Calculated properties

At the PBEsol level, Ni2Cu (I4/mmm, no. 139) (-1% biaxial strain parallel to (001)) shows a mean density of states in a window of roughly ±0.2 eV centred on EF of 1.377 states/eV per atom, an average Fermi velocity of 2.294 10⁵ m/s, a spin polarization around the Fermi energy of -68.84 %, a highest spin moment of any atom of 0.464 Bohr magnetons, an energy relative to the unstrained structure of 1.565 meV/atom and a direction-averaged in-plane stress σip (positive for tension) of -2.347 GPa.
According to rSCAN, PtPdGe2 (Pmc21, no. 26) (+3% [001] uniaxial strain) has a mean density of states in a window of roughly ±0.2 eV centred on EF of 0.253 states/eV per atom.
At the PBE level, VNbO4 (Cmmm) (+3% uniaxial strain along [010]) shows a mean density of states in a window of roughly ±0.2 eV centred on EF of 0.513 states/eV per atom, a spin polarization around the Fermi energy of 81.31 %, a highest spin moment of any atom of 1.598 Bohr magnetons, an energy relative to the unstrained structure of 8.818 meV/atom and a uniaxial stress σ (positive in tension) of 8.527 GPa.
According to PBE, Fe3Co2Ni (P-3m1, no. 164) has a mean density of states in a window of roughly ±0.2 eV centred on EF of 1.194 states/eV per atom, a spin polarization around the Fermi energy of -75.37 % and a highest spin moment of any atom of 2.682 Bohr magnetons.